compound, case, functional, remark, result
a-InGaZnO (In:Ga:Zn = 2:3:1), "Zn atom (bonded to 4 O; to 3 O without the defect; 2.38 Å from the defect) at interstitial H (charge -1; as a hydroxyl; nearest metals Zn at 2.4 Å, Zn at 2.5 Å, In at 2.6 Å, Ga at 2.9 Å and Ga at 3.3 Å)", HSE06 on r2SCAN geometries, "such values missed their lab check; a learned potential made the glass; metals trap two of the electrons, and in HSE06 such forms are almost never as stable as charge +1; includes a lasting rearrangement of the glass", nuclear quadrupole coupling constant C_Q of ⁶⁷Zn 29.0 MHz
a-InZnO (In:Zn = 1:2), "Zn atom (bonded to 5 O; 3.84 Å from the defect) at an O vacancy (charge 0; the missing O was bonded to 2 In and 2 Zn; nearest metals Zn at 1.7 Å, In at 2.1 Å, In at 2.1 Å, Zn at 2.7 Å and Zn at 3.3 Å)", r2SCAN, such values missed their lab check; a learned potential made the glass; it may ionize in a larger cell, nuclear quadrupole coupling constant C_Q of ⁶⁷Zn 25.4 MHz; ηQ 0.46
amorphous Ga-Zn oxide (Ga:Zn = 1:1), "Zn atom (bonded to 4 O at 1.92 to 2.09 Å), defect-free, quenched sample 6", HSE06 on r2SCAN geometries, such values missed their lab check; a learned potential made the glass, nuclear quadrupole coupling constant C_Q of ⁶⁷Zn 21.6 MHz
a-InGaZnO (In:Ga:Zn = 2:1:3), "Zn atom (bonded to 5 O at 1.95 to 2.25 Å), defect-free, quenched sample 4", HSE06 on r2SCAN geometries, such values missed their lab check; a learned potential made the glass, nuclear quadrupole coupling constant C_Q of ⁶⁷Zn 27.4 MHz
a-InGaZnO (In:Ga:Zn = 1:3:6), "Zn atom (bonded to 5 O at 1.98 to 2.35 Å), defect-free, quenched sample 5", r2SCAN, such values missed their lab check; a learned potential made the glass, nuclear quadrupole coupling constant C_Q of ⁶⁷Zn 32.4 MHz; ηQ 0.10
amorphous In-Zn oxide (In:Zn = 1:3), "Zn atom (bonded to 5 O; 3.67 Å from the defect) at interstitial H (charge -1; as H on metal; nearest metals Zn at 1.6 Å, Zn at 1.9 Å, In at 2.2 Å, Zn at 3.0 Å and Zn at 3.1 Å)", LAK on r2SCAN geometries, such values missed their lab check; a learned potential made the glass; usually not the lowest form at this charge, nuclear quadrupole coupling constant C_Q of ⁶⁷Zn 10.8 MHz
a-InGaZnO (In:Ga:Zn = 3:2:1), "Zn atom (bonded to 4 O at 1.88 to 2.22 Å), defect-free, quenched sample 4", r2SCAN, such values missed their lab check; a learned potential made the glass, nuclear quadrupole coupling constant C_Q of ⁶⁷Zn -28.1 MHz; ηQ 0.66
amorphous Ga-Zn oxide (Ga:Zn = 1:5), "Zn atom (bonded to 5 O; 2.71 Å from the defect) at interstitial H (charge +1; as a hydroxyl; nearest metals Ga at 2.4 Å, Zn at 2.4 Å, Zn at 2.5 Å, Ga at 2.6 Å and Zn at 2.7 Å)", HSE06 on r2SCAN geometries, such values missed their lab check; a learned potential made the glass, nuclear quadrupole coupling constant C_Q of ⁶⁷Zn -11.5 MHz
a-InZnO (In:Zn = 2:1), "Zn atom (bonded to 4 O; 3.53 Å from the defect) at an O vacancy holding one H (charge -1; as H on metal; the missing O was bonded to 3 In and 1 Zn; nearest metals In at 1.9 Å, In at 2.1 Å, In at 2.6 Å, Zn at 2.7 Å and In at 2.9 Å)", HSE06 on r2SCAN geometries, "such values missed their lab check; a learned potential made the glass; it may ionize in a larger cell; metals trap two of the electrons, and in HSE06 such forms are almost never as stable as charge +1", nuclear quadrupole coupling constant C_Q of ⁶⁷Zn 43.2 MHz
amorphous In-Ga-Zn oxide (In:Ga:Zn = 1:1:2), "Zn atom (bonded to 4 O; 2.56 Å from the defect) at interstitial H (charge -1; as a hydroxyl; nearest metals Zn at 2.5 Å, Zn at 2.6 Å, Zn at 2.6 Å, Zn at 2.6 Å and In at 2.7 Å)", LAK on r2SCAN geometries, "such values missed their lab check; a learned potential made the glass; it may ionize in a larger cell; metals trap two of the electrons, and in HSE06 such forms are almost never as stable as charge +1; includes a lasting rearrangement of the glass", nuclear quadrupole coupling constant C_Q of ⁶⁷Zn 27.6 MHz
a-InGaZnO (In:Ga:Zn = 3:1:2), "Zn atom (bonded to 4 O; 3.56 Å from the defect) at an O vacancy with one H 2.8 Å away (charge -1; as H on metal; the missing O was bonded to 1 In, 1 Ga and 2 Zn; the metals nearest to the vacant site are Ga at 1.5 Å, In at 1.8 Å, Zn at 2.7 Å, Zn at 2.9 Å and Zn at 3.0 Å)", LAK on r2SCAN geometries, "such values missed their lab check; a learned potential made the glass; it may ionize in a larger cell; metals trap two of the electrons, and in HSE06 such forms are almost never as stable as charge +1; the sign means little, as η is near 1", nuclear quadrupole coupling constant C_Q of ⁶⁷Zn -26.4 MHz
a-InGaZnO (In:Ga:Zn = 3:1:1), "Zn atom (bonded to 4 O; to 3 O without the defect; 3.31 Å from the defect) at an O vacancy (charge +2; the missing O was bonded to 3 In; nearest metals In at 2.4 Å, In at 2.5 Å, In at 3.0 Å, Zn at 3.1 Å and In at 3.2 Å)", r2SCAN, such values missed their lab check; a learned potential made the glass, nuclear quadrupole coupling constant C_Q of ⁶⁷Zn 32.5 MHz; ηQ 0.85
a-InZnO (In:Zn = 5:1), "Zn atom (bonded to 4 O; 2.38 Å from the defect) at interstitial H (charge +1; as a hydroxyl; nearest metals Zn at 2.4 Å, In at 2.7 Å, In at 2.8 Å, In at 3.0 Å and In at 3.5 Å)", r2SCAN, "such values missed their lab check; a learned potential made the glass; the sign means little, as η is near 1", nuclear quadrupole coupling constant C_Q of ⁶⁷Zn -16.2 MHz; ηQ 0.95
a-InGaZnO (In:Ga:Zn = 5:1:6), "Zn atom (bonded to 4 O; 3.75 Å from the defect) at an O vacancy with one H 2.7 Å away (charge -1; as H on metal; the missing O was bonded to 2 In and 2 Zn; the metals nearest to the vacant site are In at 1.7 Å, Zn at 1.9 Å, In at 2.0 Å, Zn at 2.7 Å and Ga at 3.6 Å)", LAK on r2SCAN geometries, "such values missed their lab check; a learned potential made the glass; it may ionize in a larger cell; metals trap two of the electrons, and in HSE06 such forms are almost never as stable as charge +1", nuclear quadrupole coupling constant C_Q of ⁶⁷Zn 17.4 MHz
a-InZnO (In:Zn = 1:5), "Zn atom (bonded to 4 O; 3.37 Å from the defect) at an O vacancy with one H 2.7 Å away (charge -1; as H on metal; the missing O was bonded to 4 Zn; the metals nearest to the vacant site are Zn at 1.6 Å, Zn at 1.7 Å, Zn at 1.7 Å, Zn at 2.8 Å and Zn at 3.1 Å)", r2SCAN, "such values missed their lab check; a learned potential made the glass; metals trap two of the electrons, and in HSE06 such forms are almost never as stable as charge +1", nuclear quadrupole coupling constant C_Q of ⁶⁷Zn -17.6 MHz; ηQ 0.46
a-GaZnO (Ga:Zn = 1:2), "Zn atom (with a share of the trapped electrons; neighbours O at 2.03 and 2.05 Å; nearest metal Zn at 2.64 Å; 2.63 Å from the defect) at interstitial H (charge -1; as a hydroxyl; nearest metals Zn at 2.4 Å, Zn at 2.6 Å, Zn at 2.6 Å, Zn at 2.6 Å and Zn at 2.7 Å)", r2SCAN, "such values missed their lab check; a learned potential made the glass; metals trap two of the electrons, and in HSE06 such forms are almost never as stable as charge +1; includes a lasting rearrangement of the glass", nuclear quadrupole coupling constant C_Q of ⁶⁷Zn 35.0 MHz; ηQ 0.43
amorphous InGaZnO4 cooled from the melt at 270 K/ps, "Zn atom (bonded to 4 O; 2.47 Å from the defect) at two interstitial H from a split H2 (charge 0; as one H on metal and a hydroxyl; the metals nearest to either H are Zn at 1.7 Å, In at 2.1 Å, Zn at 2.5 Å, Zn at 2.5 Å and In at 2.7 Å)", r2SCAN, such values missed their lab check; a learned potential made the glass, nuclear quadrupole coupling constant C_Q of ⁶⁷Zn -20.7 MHz; ηQ 0.67
amorphous Ga-Zn oxide (Ga:Zn = 2:1), "Zn atom (bonded to 4 O; 3.98 Å from the defect) at an O vacancy (charge +2; the missing O was bonded to 3 Ga; nearest metals Ga at 1.9 Å, Ga at 1.9 Å, Ga at 2.1 Å, Ga at 3.2 Å and Zn at 3.5 Å)", HSE06 on r2SCAN geometries, such values missed their lab check; a learned potential made the glass; includes a lasting rearrangement of the glass, nuclear quadrupole coupling constant C_Q of ⁶⁷Zn -12.7 MHz
a-InGaZnO (In:Ga:Zn = 1:4:1), "Zn atom (bonded to 4 O at 1.89 to 2.22 Å), defect-free, quenched sample 5", r2SCAN, such values missed their lab check; a learned potential made the glass, nuclear quadrupole coupling constant C_Q of ⁶⁷Zn 41.8 MHz; ηQ 0.35
a-InGaZnO (In:Ga:Zn = 2:1:2), "Zn atom (bonded to 4 O; 2.78 Å from the defect) at an O vacancy holding two H (charge +2; as one H on metal and a hydroxyl; the missing O was bonded to 2 In and 1 Zn; nearest metals In at 1.8 Å, Zn at 2.5 Å, Zn at 2.7 Å, In at 2.8 Å and Zn at 3.2 Å)", r2SCAN, "such values missed their lab check; a learned potential made the glass; the structure isn't a minimum in HSE06; includes a lasting rearrangement of the glass; the sign means little, as η is near 1", nuclear quadrupole coupling constant C_Q of ⁶⁷Zn 12.2 MHz; ηQ 0.99
a-InZnO (In:Zn = 1:1), "Zn atom (neighbours O at 1.85 and 1.94 Å; H at 1.58 Å; nearest metal Zn at 2.88 Å; 1.58 Å from the defect) at an O vacancy with one H 2.0 Å away (charge -1; as H on metal; the missing O was bonded to 1 In and 3 Zn; the metals nearest to the vacant site are In at 1.6 Å, Zn at 1.9 Å, Zn at 2.1 Å, Zn at 2.6 Å and Zn at 3.3 Å)", LAK on r2SCAN geometries, "such values missed their lab check; a learned potential made the glass; it may ionize in a larger cell; metals trap two of the electrons, and in HSE06 such forms are almost never as stable as charge +1", nuclear quadrupole coupling constant C_Q of ⁶⁷Zn 55.6 MHz; ηQ 0.48
amorphous In-Ga-Zn oxide (In:Ga:Zn = 5:1:3), "Zn atom (bonded to 3 O; to 4 O without the defect; 2.59 Å from the defect) at an O vacancy (charge 0; the missing O was bonded to 2 In, 1 Ga and 1 Zn; nearest metals In at 1.7 Å, In at 1.9 Å, Zn at 2.6 Å, Ga at 3.2 Å and Ga at 3.3 Å)", HSE06 on r2SCAN geometries, such values missed their lab check; a learned potential made the glass, nuclear quadrupole coupling constant C_Q of ⁶⁷Zn 57.3 MHz
a-InGaZnO (In:Ga:Zn = 1:2:1), "Zn atom (bonded to 4 O; 3.67 Å from the defect) at interstitial H (charge -1; as a hydroxyl; nearest metals Ga at 2.4 Å, Ga at 2.5 Å, In at 3.1 Å, Ga at 3.3 Å and Ga at 3.3 Å)", r2SCAN, "such values missed their lab check; a learned potential made the glass; metals trap two of the electrons, and in HSE06 such forms are almost never as stable as charge +1; includes a lasting rearrangement of the glass", nuclear quadrupole coupling constant C_Q of ⁶⁷Zn 22.7 MHz; ηQ 0.39